First-principles data

| formula | symmetry | system | method | remark | result |
|---|---|---|---|---|---|
| VPt2SSe5 | P3m1 | - | LDA | - | density of states within about 0.2 eV of the Fermi level 0.433 states/eV per atom; spin polarisation near the Fermi level 66.80 %; largest spin moment on one atom 1.356 μB |
| orthorhombic CuAg₅ | Cmmm, #65 | -1.5% biaxial strain in the (001) plane | LDA | doubtful: the k-mesh, or the interpolation on it, may be too coarse | density of states within about 0.2 eV of the Fermi level 0.280 states/eV per atom |
| orthorhombic Sc₂AsSe | Pmmn, #59 | - | GGA-PBEsol | - | density of states within about 0.2 eV of the Fermi level 0.380 states/eV per atom; shear modulus (Hill average) 57.00 GPa; Young's modulus (Hill average) 141.1 GPa; Poisson's ratio (Hill average) 0.238; longitudinal speed of sound in a polycrystal 5.692 km/s; transverse speed of sound in a polycrystal 3.337 km/s |
| orthorhombic Sc₂GaSb | Cmcm, #63 | -1.2% uniaxial strain along [001] | GGA-PBEsol | - | density of states within about 0.2 eV of the Fermi level 0.527 states/eV per atom; energy relative to the unstrained cell 0.911 meV/atom; uniaxial stress, positive in tension -0.997 GPa |
| tetragonal Mg₄Bi₂N | I4/mmm, #139 | - | r²SCAN | - | density of states within about 0.2 eV of the Fermi level 0.358 states/eV per atom; shear modulus (Hill average) 21.74 GPa; Young's modulus (Hill average) 58.30 GPa; elastic constant C11 86.32 GPa; elastic constant C12 59.19 GPa; elastic constant C13 39.32 GPa |
| MgSc2Fe | P4/mmm | +2% biaxial strain in the (001) plane, other dimensions held | r²SCAN | - | density of states within about 0.2 eV of the Fermi level 0.345 states/eV per atom; energy relative to the unstrained cell 9.191 meV/atom; mean in-plane stress, positive in tension 3.635 GPa |
| trigonal La₆Co₂Pt | P3̄1m, #162 | - | HISS | - | density of states within about 0.2 eV of the Fermi level 0.635 states/eV per atom |
| MgLuCu2 | Fm-3m | - | HISS | - | density of states within about 0.2 eV of the Fermi level 0.571 states/eV per atom; mean Fermi velocity 6.654 10⁵ m/s |
| trigonal TiV₃In₂Si₂ | P3m1, #156 | - | r2SCAN+D3(BJ) | - | density of states within about 0.2 eV of the Fermi level 0.472 states/eV per atom; spin polarisation near the Fermi level -2.42 %; largest spin moment on one atom 0.771 μB |
| tetragonal Pd₅CdSb | P4/mmm, #123 | on the lattice of Pd5InSb | revTPSS | - | density of states within about 0.2 eV of the Fermi level 0.360 states/eV per atom |
| ZnLi7 | Fm-3m | - | rVV10 | - | density of states within about 0.2 eV of the Fermi level 0.469 states/eV per atom |
| orthorhombic Ti₆CrSb₂ | Amm2, #38 | +1% uniaxial strain along [001] | r²SCAN | - | density of states within about 0.2 eV of the Fermi level 0.985 states/eV per atom |
| tetragonal Mn₂GeAl | P4/mmm, #123 | - | GGA-PBEsol | - | density of states within about 0.2 eV of the Fermi level 1.028 states/eV per atom; mean Fermi velocity 2.412 10⁵ m/s; spin polarisation near the Fermi level -81.36 %; shear modulus (Hill average) 63.06 GPa; Young's modulus (Hill average) 169.6 GPa; elastic constant C11 225.4 GPa |
| CaZnIn | C2/m | - | r²SCAN | - | density of states within about 0.2 eV of the Fermi level 0.374 states/eV per atom |
| tetragonal TiMo₅Ge₂ | P4̄m2, #115 | at 8 GPa | r2SCAN-L | - | density of states within about 0.2 eV of the Fermi level 0.457 states/eV per atom |
| rhombohedral ZrRh₄Ga₃ | R3̄m, #166 | -1% biaxial strain in the (0001) plane | BEEF-vdW | - | density of states within about 0.2 eV of the Fermi level 0.546 states/eV per atom |
| tetragonal YPd₅S | P4/mmm, #123 | - | BEEF-vdW | - | density of states within about 0.2 eV of the Fermi level 0.548 states/eV per atom |
| monoclinic Ti₃Sn₂N₅ | C2/m, #12 | -3% biaxial strain in the (010) plane, other dimensions held | GGA-PBEsol | - | density of states within about 0.2 eV of the Fermi level 0.450 states/eV per atom; energy relative to the unstrained cell 21.13 meV/atom; mean in-plane stress, positive in tension -9.461 GPa |
| rhombohedral PdCu | R3̄m, #166 | at 9 GPa | BLYP | - | density of states within about 0.2 eV of the Fermi level 0.480 states/eV per atom; mean Fermi velocity 6.104 10⁵ m/s |
| orthorhombic Mn₂Fe₃Al₃ | Pmmm, #47 | - | GGA-PBEsol | doubtful: it relaxed to a cell whose proportions differ from the given one's by over 8% | density of states within about 0.2 eV of the Fermi level 0.831 states/eV per atom; spin polarisation near the Fermi level -42.87 %; largest spin moment on one atom 2.425 μB |
| monoclinic Ag₂InBi₂ | P2₁/m, #11 | - | rMS-RPBEl | doubtful | density of states within about 0.2 eV of the Fermi level 0.425 states/eV per atom |
| monoclinic C₂CuN₂Se₂ | C2/m, #12 | at 0.5 GPa | optB88-vdW | - | density of states within about 0.2 eV of the Fermi level 0.372 states/eV per atom; largest spin moment on one atom 0.000 μB |
| Pd2Ge | P4/nmm | - | r²SCAN | - | density of states within about 0.2 eV of the Fermi level 0.183 states/eV per atom; shear modulus (Hill average) 42.96 GPa; Young's modulus (Hill average) 118.3 GPa; energy relative to the P-62m structure 47.55 meV/atom; Poisson's ratio (Hill average) 0.377; longitudinal speed of sound in a polycrystal 4.626 km/s |
| hexagonal BSe | P6₃/mmc, #194 | - | v2-sregTM | - | density of states within about 0.2 eV of the Fermi level 0.185 states/eV per atom; mean Fermi velocity 10.44 10⁵ m/s |